Within DFT-PBEsol, tetragonal ordered Zr0.5Ti0.5Se2 (P-4m2) (pressurized to 4.5 GPa) (remark: doubtful) is found to have a density of states within about 0.2 eV of the Fermi level of 0.145 states/eV per atom.
Within DFT-PBEsol, rhombohedral Ir1 Ni3 (R-3m) is found to have a density of states within about 0.2 eV of the Fermi level of 1.802 states/eV per atom, a mean Fermi velocity of 2.306 10⁵ m/s, a spin polarisation near the Fermi level of -41.75 % and a largest spin moment on one atom of 0.703 μB.
CuCl2 (Fm-3m) was studied in PBE+D3, where its density of states within about 0.2 eV of the Fermi level equals 1.569 states/eV per atom and its mean Fermi velocity equals 1.695 10⁵ m/s.
Within DFT (LDA), hexagonal Fe2 H2 Th1 (P6/mmm) is found to have a density of states within about 0.2 eV of the Fermi level of 0.988 states/eV per atom, a spin polarisation near the Fermi level of -36.90 % and a largest spin moment on one atom of 1.237 μB.